Computed values

| Crystal | Space group | Case | Method | Remark | Result |
|---|---|---|---|---|---|
| aqueous equilibrium [Hf(OH)2(H2O)6]²⁺ + HSO4⁻ + H⁺ ⇌ [Hf(SO4)(H2O)7]²⁺ + H2O | - | ligand, in any protonation state: sulfate | PBE0-D3(BJ)/SMD//B3LYP-D4 with no outer waters and a literature proton hydration energy | not checked against measurements, and ωB97M-V/SMD's mean absolute error on binding constants is 8.1 log units | log10(K$_{eq}$) at T = 25 °C 6.1 |
| a shorted capacitor of wurtzite ZnO (0001) between Si-ended NiSi2(111) electrodes | - | 8 cation planes thick, fluorite-type NiSi2 strained to fit the film, abrupt single-domain model | r2SCAN+rVV10 | not checked against measurements; carriers spilled into the film in r2SCAN+rVV10, so barriers and fields reflect a pinned band edge, not the interface | out-of-plane electric field in the film (negative when opposite to the polarization) 4.0 MV/cm |
| the gas-phase dissociation InMe2(NMe3) → InMe(NMe3) + CH3 | - | - | ωB97M-V//ωB97X-D3(BJ) | not checked against measurements | D_0 1.33 eV |
| gaseous SeCl(NCO) | - | name: chloro(isocyanato)selenium | ωB97M-V//ωB97X-D3(BJ) | - | Se 4p character of the vertically ionized orbital 67 %; Cl 3p character of the vertically ionized orbital 11 %; N 2p character of the vertically ionized orbital 11 %; O 2p character of the vertically ionized orbital 7 %; rms radius of the hole orbital for vertical ionization 1.8 Å |
| one adsorbed Cl atom on an Cu(100) substrate | - | - | transition-state theory on RPBE with r2SCAN+rVV10's prefactor | the same calculation in r2SCAN+rVV10 missed its lab check on barriers; only a scale, as the barrier is under 3 kT | site-to-site jump frequency per path along the easiest direction at 25 °C 1e+12 s⁻¹; site-to-site jump frequency per path along the easiest direction at 100 °C 1.1e+12 s⁻¹; site-to-site jump frequency per path along the easiest direction at 250 °C 1.1e+12 s⁻¹; site-to-site jump frequency per path along the easiest direction at 400 °C 1.1e+12 s⁻¹ |
| m-hafnium oxide | - | F dopant on an O site next to a F dopant on an O site, charge -1, spin 1/2, on the O site with 3 Hf at a mean 2.08 Å and the O site with 3 Hf at a mean 2.08 Å, about C1 symmetry, nucleus: F with 3 Hf at 2.23 to 2.33 Å, 1 F at 2.28 Å and 2 O at 2.53 to 2.54 Å, part of the defect, 2.23 Å from the atom with the most spin | PBEsol on HSE06 geometries | - | spin-up minus spin-down electron count in the atom's Voronoi cell 0.018 electrons |
| a free-standing (100) film of 6 cation layers cut from polar orthorhombic (Pca21) ZrO2 | - | polar axis c, with 4 H2O taken up on each face per 26 Å² cell | r2SCAN+rVV10 | not checked against measurements; some molecules are loosely bound and turn easily; sensitive to the arrangement of H | average bond length of 2-fold coordinated O at the surface with the higher vacuum level 2.03 Å; mean QTAIM charge of O coordinated by 2 cations at the surface with the higher vacuum level -1.27 e; average bond length of 3-fold coordinated O at the surface with the higher vacuum level 2.14 Å; mean QTAIM charge of O coordinated by 3 cations at the surface with the higher vacuum level -1.34 e; avg. bond length of OH bound to 2 cations (higher-E$_{vac}$ face) 2.20 Å; average Bader charge of OH bonded to 2 cations on the surface with the higher vacuum level -0.70 e |
| the gas-phase dissociative ionization e⁻ + SiH3(NSi2H6) → SiH2(NSi2H6)⁺ + H + 2 e⁻ | - | - | PBE0-D3(BJ)//ωB97X-D3(BJ) | not checked against measurements | thermochemical threshold at 0 K 10.37 eV |
| Hf(MeCp)2Me(OMe) adsorbed on bare RuO2(110) | - | coverage 0.85 × 10¹⁴ cm⁻², molecular state | r2SCAN+rVV10 | partly dissociated, with a bond stretched by over 18%; the slab's magnetism is unchecked; the slab's magnetism is probably much exaggerated; at best metastable, as a reacted form is lower in r2SCAN+rVV10; a bond of the surface opens | net Bader charge of the adsorbate 1.40 e; work function shift upon adsorption -2.36 eV; absolute value of the Hirshfeld magnetic moment on the adsorbate 0.01 μ_B |
| reaction Cu(hfac)(vtms)* → Cu(CF3C(O)CC(CF3)O)(vtms)* + H* on Al-terminated θ-CuAl2(001) precovered with 15.9 Al per nm² | - | 1.83 nm² cell, hfac: hexafluoroacetylacetonate, vtms: vinyltrimethylsilane, SiC5H12 | optB88-vdW//rev-vdW-DF2 | the same calculation in rev-vdW-DF2 missed its lab check on clean surfaces' barriers; the surface itself rearranges; a bond is so stretched that an adsorbate may be little more than its pieces; an adsorbed state may be short-lived; it may split as it lands; the barrier may be far too high, as the path may not begin at the reactant's lowest pose | reaction barrier measured from the adsorbed reactant 2.68 eV |
| a free-standing (010) film of 10 cation layers cut from β (C2/m) Ga2O3 | - | indexed on a 12.2 × 3.0 × 5.8 Å cell, with 7 HF taken up on each face per 69 Å² cell | r2SCAN+rVV10 | not checked against measurements; sensitive to the arrangement of H | abs. face-to-face vacuum-level offset 0.00 eV |
| β-Si3N4(0001) with 6.0 NH2 and 6.0 NH per nm² | - | reaction N-H* + Hf(OtBu)4 → N-Hf(OtBu)3* + tBuOH (first ligand exchange), 1.50 nm² cell | ωB97M-V//r2SCAN+rVV10 | r2SCAN+rVV10 missed its lab check on barriers | activation barrier from the adsorbed state 0.83 eV; apparent barrier referenced to separated reactants -0.22 eV; E$_{a}$,rev (from adsorbed products) 0.47 eV; overall energy barrier including desorption (largest rise from any state to a later one) 0.88 eV |
| gas-phase dissociative electron attachment e⁻ + Al(C5Me5) → Al + C5Me5⁻ | - | - | ωB97M-V//ωB97X-D3(BJ) | not checked against measurements | thermochemical threshold at 0 K 2.63 eV |
| W (110), bare | - | reaction Mo(NtBu)2(NMe2)2 → Mo(NtBu)2(NMe2)* + NMe2* (Mo(NtBu)2(NMe2)2 = bis(tert-butylimido)bis(dimethylamido)molybdenum) at a full inhibitor layer of butanethiol (bound by BuSH → C4H9* + S* + ½ H2; 2.7 per nm²), A = 1.48 nm² per cell | r2SCAN+rVV10 | an unconfirmed saddle; the inhibitors move aside, over an unknown barrier | reacting Mo···N separation at the transition state 3.07 Å; reacting N···W separation at the transition state 2.08 Å |
| KCu$_{4}$Se$_{3}$ | P4/mmm, No. 123 | after r2SCAN structural relaxation | r2SCAN + SOC | - | ρ₀λ product along a (constant mean free path approximation) 23.9 ×10⁻¹⁶ Ω m²; ρ₀λ product along c (constant mean free path approximation) 118 ×10⁻¹⁶ Ω m²; ρ·λ (constant-MFP model, with ρ taken as 3/Tr σ) 32.5 ×10⁻¹⁶ Ω m² |
| Ti(CH$_{3}$)$_{2}$ adsorbed on the Si-terminated TiSi(210) surface (b < c < a) | - | - | r2SCAN+rVV10//rev-vdW-DF2 | the same calculation in rev-vdW-DF2 missed its lab check | formation energy relative to Ti(s), CH$_{4}$(g) and H$_{2}$(g) 0.37 eV |
| gas-phase reaction Rh(acac)(cod) → Rh(cyclo[CH2CH2CHCHCH2CHCHCH])(acac) + H | - | acac: acetylacetonate, cod: 1,5-cyclooctadiene | a collision-limit estimate on ωB97M-V//PBE0-D3(BJ) with Lindemann falloff | not checked against measurements | upper-limit log10 k (k in s⁻¹) at 300 °C with 100 Pa of N$_{2}$ as bath gas -16.2 |
| Al (aluminum) | Fm-3m, No. 225 | (111)[11-2] shear at a constant hydrostatic pressure of 4 GPa, other stress components relaxed, stress and strain relative to the hydrostatic state | r2SCAN meta-GGA | - | bond length d of the most stretched Al–Al pair at a shear strain of 0% 2.783 Å; bond length d of the most stretched Al–Al pair at a shear strain of 1.4% 2.802 Å; bond length d of the most stretched Al–Al pair at a shear strain of 3.5% 2.830 Å; bond length d of the most stretched Al–Al pair at a shear strain of 7% 2.881 Å; bond length d of the most stretched Al–Al pair at a shear strain of 10.5% 2.937 Å; bond length d of the most stretched Al–Al pair at a shear strain of 14% 2.995 Å |
| nitrided SiO2 on Si0.75Ge0.25(110) strained to Si | - | Si atom (bonded to 1 O at 1.64 Å and 3 Si at 2.33 to 2.36 Å; 1.0 Å into the Si0.75Ge0.25 from the interface) in a stack | PBEsol ΔSCF on HSE06 geometries | atoms' shifts narrowly missed their lab check; one small model of the interface; the frozen core made Si's shifts 12% too large in test molecules | Si 2p BE shift (reference: mean peak position inside the Si$_{0.75}$Ge$_{0.25}$) 0.72 eV; Si 2p BE shift due to initial-state effects, relative to the average BE inside the Si$_{0.75}$Ge$_{0.25}$ 0.27 eV; core-hole screening contribution to the Si 2p shift with respect to the average line in the interior of the Si$_{0.75}$Ge$_{0.25}$ 0.45 eV |
| amorphous GaZnO_x (Ga/Zn = 1/1) | - | O atom (bonded to 2 Ga and 1 Zn; 2.62 Å from the defect) at an O vacancy holding one H (charge -1; as H on metal; the missing O was bonded to 2 Ga and 2 Zn; nearest metals Zn at 1.9 Å, Ga at 2.1 Å, Ga at 2.1 Å, Zn at 2.2 Å and Zn at 3.2 Å) | r2SCAN meta-GGA | not checked against measurements; a learned potential made the glass; metals trap two of the electrons, and in HSE06 such forms are almost never as stable as charge +1; without the cell's charged background, about 0.2 eV higher per unit of positive charge; with the core hole its sign may differ | initial-state ΔBE(O 1s) vs. the O mean in the defect-free film 0.15 eV; O 1s BE shift (initial state only, same atom, defective minus pristine) 0.20 eV |
| α-cristobalite SiO2(101) with 4.9 single silanols per nm² | - | surface O atom (bonded to Si, and to Hf of the adsorbate; 0.3 Å below the adsorbate-free surface's top heavy atom) beside the adsorbed product of the step Hf-O-H* + SiH(NMe2)3 → Hf-O-SiH(NMe2)2* + HNMe2 (earlier: HfCl4 binds at O-H and loses Cl as HCl, then H2O replaces the grafted group's Cl with OH, releasing HCl (three times)), coverage 0.61 per nm² | r2SCAN ΔSCF on r2SCAN+rVV10 geometries | its lab check passed, but had no case like this; the product may have lower forms | O 1s core-level binding energy (CLBE, from the surface's pre-adsorption vacuum level, aligned to one measured peak) 536.86 eV; O 1s chemical shift referenced to the substrate's own O 1s line -1.11 eV; O 1s initial-state shift vs. the substrate line -0.54 eV; relaxation contribution to the O 1s chemical shift with respect to the substrate peak -0.57 eV |
| gaseous AlMe(NCO)⁻ | - | singlet, anion of: (isocyanato)(methyl)aluminium | ωB97X-D3(BJ) | - | zero-point vibrational energy (ZPVE) 1.283 eV; lowest harmonic vibrational frequency 48 cm⁻¹; highest harmonic vibrational frequency 3083 cm⁻¹ |
| bare amorphous InGaZnO4 | - | surface O atom (bonded to 2 Zn, and to Al of the adsorbate; 1.5 Å below the adsorbate-free surface's top heavy atom) beside the adsorbed product of the step AlMe2* → AlMe* + Me* (earlier: AlMe3 monomer dissociates at its bond to Me), coverage 0.86 per nm² | HSE06 ΔSCF on r2SCAN+rVV10 geometries | its lab check passed, but had no case like this; one small patch, and a learned potential made the glass; the product may have lower forms | O 1s core-level binding energy (CLBE, from the surface's pre-adsorption vacuum level, aligned to one measured peak) 536.36 eV; O 1s chemical shift referenced to the substrate's own O 1s line 0.31 eV |
| an isolated pair of neutral Ar and Ca atoms | - | lowest electronic state found, spin-unrestricted | scalar-relativistic r2SCAN | - | mean-square total spin ⟨S²⟩ at a distance of 0.2 Å 2.25; mean-square total spin ⟨S²⟩ at a distance of 0.25 Å 2.00; mean-square total spin ⟨S²⟩ at a distance of 0.3 Å 2.00; mean-square total spin ⟨S²⟩ at a distance of 0.35 Å 0.00; mean-square total spin ⟨S²⟩ at a distance of 0.4 Å 0.00; mean-square total spin ⟨S²⟩ at a distance of 0.45 Å 0.00 |